Computed values

According to r2SCAN+rVV10, Mg-Hf co-doped h-BN-like GaN (8.33% Mg, 8.33% Hf of cation sites), constrained to be planar (0 GPa, Ga40Mg4Hf4N48 quasirandom supercell, single configuration) (remark: not checked against measurements) has a unit-cell dimension a of 3.361 angstrom and a lattice parameter c of 4.646 angstrom.
According to HSE06 on r2SCAN geometries, a Zn atom (neighbours O at 1.98, 2.00, 2.01 and 2.18 Å; nearest metal Zn at 2.71 Å; 3.96 Å from the defect) at interstitial H (charge 0; as H on metal; nearest metals Zn at 1.7 Å, Zn at 1.7 Å, Ga at 2.9 Å, Zn at 3.0 Å and Zn at 3.1 Å) in amorphous Ga-Zn oxide (Ga:Zn = 1:5) (remark: a learned potential made the glass; the structure isn't a minimum in HSE06; the isotropic part lacks core polarization; this form is never the stable one in HSE06) has a ⁶⁷Zn isotropic hf coupling of -7.9 MHz, a zinc-67 principal hyperfine parameter A of smallest magnitude of -6.7 MHz, a zinc-67 principal hyperfine parameter A of intermediate magnitude of -8.3 MHz and a ⁶⁷Zn hyperfine coupling Azz (largest-magnitude principal value) of -8.8 MHz.